Calculated properties

## a-HfO2 with an OH site density of 6.7 sites/nm², reaction O-H* + Hf(NMe2)4 → O-Hf(NMe2)3* + HNMe2 (Hf(NMe2)4 = tetrakis(dimethylamido)hafnium) at a full inhibitor layer of iodoethane (bound by EtI → C2H5* + I*; 1.7 per nm²), less one molecule per cell,, surface cell area 1.19 nm²
r2SCAN+rVV10 results
remark: one patch of a glass that a learned potential made; other bonds change too
Bader charge of the reacting O atom at the transition state: -1.39 e
Bader charge of the reacting H atom at the transition state: 0.60 e
Bader charge of the reacting Hf atom at the transition state: 2.46 e
Bader charge of the reacting N atom at the transition state: -1.27 e

## a-SiO2 with an OH site density of 4.1 sites/nm², reaction O-H* + Ru(tmm)(CO)3 → O-Ru(CO)3(tmm·H)* (Ru(tmm)(CO)3 = tricarbonyl(trimethylenemethane)ruthenium) at a full inhibitor layer of benzotriazole (bound by benzotriazole + OH* → C6H4N3* + H2O; 2.1 per nm²), less one molecule per cell,, surface cell area 1.45 nm²
r2SCAN+rVV10 results
remark: one patch of a glass that a learned potential made; the reference layer relaxed to a lower form; the slab has a lower form
Bader charge of the reacting O atom at the transition state: -1.48 e
Bader charge of the reacting H atom at the transition state: 0.62 e
Bader charge of the reacting Ru atom at the transition state: 0.94 e
Bader charge of the reacting C atom at the transition state: -0.13 e

## bare α-Al2O3(0001), etch step CH3Cl(g) → CH3 (on 1 O) + Cl (on 1 Al) (CH3Cl breaking its C-Cl bond), 1.37 nm² cell
r2SCAN+rVV10 results
Bader charge of the reacting O atom at the transition state: -1.58 e
Bader charge of the reacting Al atom at the transition state: 2.56 e
Bader charge of the reacting C atom at the transition state: 0.07 e
Bader charge of the reacting Cl atom at the transition state: -0.65 e